Calculated properties

Calculations on rhombohedral GaAl2BN4 (R3m) with hybrid DFT (HSE06) yield a calculated energy gap of 3.9 eV.